Simulation summary

crystal	case	method	remark	result
initially bare Ir(100), after adsorbing 27.2 F per nm²	1.18 nm² cell	r2SCAN+rVV10	a rebuilt layer, which a real surface needn't reach; from a provisional projection	baseline mean ICOHP per surviving Ir–Ir back bond, prior to modification, surface Ir that goes on to bond 1 added F -1.45 eV; mean ICOHP of the intact Ir–Ir back bonds after modification, for surface Ir bonded to 1 added F -1.50 eV
reaction Sc(Me-amd)3* → Sc(Me-amd)2* + Me-amd* on Al/Sc-terminated Al3Sc(111) precovered with 6.9 H per nm²	2.03 nm² cell, Me-amd: N,N'-dimethylacetamidinate	harmonic transition-state theory on rev-vdW-DF2	this method missed its lab check on clean surfaces' barriers; the layer rearranges into a higher form than its reference, and a lower one may exist; the search may have missed a lower arrangement of the layer; may be too fast, as any rise to the separated fragments isn't counted	log₁₀ of the forward rate constant k_f (s⁻¹) at 200 °C 9.5; log₁₀ of the forward rate constant k_f (s⁻¹) at 300 °C 10.1; log₁₀ of the forward rate constant k_f (s⁻¹) at 400 °C 10.5; log10 of the reactive sticking coefficient at 300 °C, neglecting site blocking by the layer 0.0